Y3GaSe2 in Immm was studied in r2SCAN, where its elastic constant (C44) equals 38.2 GPa, its elastic constant (C55) equals 75.6 GPa and its elastic constant (C66) equals 33.6 GPa.
Sr2Pd6GaSi (strontium palladium gallium silicide) in C2/m was studied in r2SCAN, where its interband ε2 (3 eV) equals 10 and its interband ε2 (5 eV) equals 3.9.
Within r2SCAN, BaFeGa3 intermetallic in Pm-3m is found to have a wavelength (dip in reflectance) of 550 nm and a reflectance (dip in reflectance) of 49 %.
Na5InO4 (sodium indium oxide) in Pmmn was studied in r2SCAN, where its mean Bader basin volume (Na) equals 9.4 Å³, its mean Bader basin volume (In) equals 17.2 Å³ and its mean Bader basin volume (O) equals 22.0 Å³.